DFT results

NiSi2 (Fm-3m) by rMS-RPBEl => density of states N(E) averaged over approximately E_F ± 0.4 eV 0.290 states/eV per atom
Mg4ScTi3Rh4Pt4 (P-42m) by r2SCAN => density of states N(E) averaged over approximately E_F ± 0.4 eV 0.524 states/eV per atom
Sc4As3Se (Cmmm), neutral As vacancy (site 1 of 2), 32-atom cell by r²SCAN+D3(BJ)-ATM => density of states N(E) averaged over approximately E_F ± 0.4 eV 0.324 states/eV per atom
Zr₆CoSe₂ (P31m, No. 157) by PBEsol => density of states N(E) averaged over approximately E_F ± 0.4 eV 0.741 states/eV per atom
Nb₅Se₄ (I4/m, No. 87), niobium-site zinc (7-fold site), 1 out of 15 by r2SCAN => density of states N(E) averaged over approximately E_F ± 0.4 eV 0.463 states/eV per atom
Sc₆Sb₅Se (C2/m, No. 12) by HISS => density of states N(E) averaged over approximately E_F ± 0.4 eV 0.194 states/eV per atom
NiAu3 (P4/mmm), Cu substituting for Au (next to 12 Au), 1 in 24 by r²SCAN+SOC => density of states N(E) averaged over approximately E_F ± 0.4 eV 0.829 states/eV per atom
Mo₄Ni₃ (Cmmm, No. 65), molybdenum-site manganese (15-fold site), 1 out of 16 by HISS (remark: doubtful: the cells may be in different spin or electronic states, so their differences needn't come from the stated change) => density of states N(E) averaged over approximately E_F ± 0.4 eV 0.386 states/eV per atom
Mo₃Al₈ (C2/m, No. 12), molybdenum-site tungsten (11-fold site), 1 out of 9 by HSE06 (remark: doubtful: the average over energy may be far from the value at the Fermi level itself, and can even change the other way) => density of states N(E) averaged over approximately E_F ± 0.4 eV 0.079 states/eV per atom
TaMo₄CN₄ (P3m1, No. 156), carbon-site oxygen, 1 out of 4 by r2SCAN => density of states N(E) averaged over approximately E_F ± 0.4 eV 0.428 states/eV per atom
Sr₂Pt₃NiAl₄ (C222, No. 21) by HSEsol => density of states N(E) averaged over approximately E_F ± 0.4 eV 0.396 states/eV per atom
Hf₄MoPd₃ (P4/mmm, No. 123), neutral vacant hafnium site (8-fold site), 32-atom simulation cell by r2SCAN => density of states N(E) averaged over approximately E_F ± 0.4 eV 0.750 states/eV per atom
Pt₅AlSi (P4/mmm, No. 123), neutral vacant platinum site (12-fold site), 28-atom simulation cell by SCAN => density of states N(E) averaged over approximately E_F ± 0.4 eV 0.377 states/eV per atom
Nb₇C₃N₄ (P6̄m2, No. 187) by PBEsol => density of states N(E) averaged over approximately E_F ± 0.4 eV 0.452 states/eV per atom, modulus of rigidity (Hill average) 185.8 GPa, Hill Young's modulus E_H 465.5 GPa, elastic stiffness c11 551.4 GPa, elastic stiffness c12 207.9 GPa, elastic stiffness c13 128.8 GPa
SrAg₉Zn₃ (C2/m, No. 12) by r2SCAN => density of states N(E) averaged over approximately E_F ± 0.4 eV 0.321 states/eV per atom
ordered Mg₀.₇₅Zn₀.₂₅Cu₂ (Cm, No. 8), copper-site lithium (site 3 of 4), 1 out of 24 by LDA => density of states N(E) averaged over approximately E_F ± 0.4 eV 0.359 states/eV per atom